When the N_Se defect in diarsenic triselenide (As2Se3) in C2/m, No. 12 (4i site, CN = 3 (As), mean d = 2.59 Å) is calculated with r²SCAN+rVV10, the Bader charge of the N atom in charge state -1 is -1.38 e.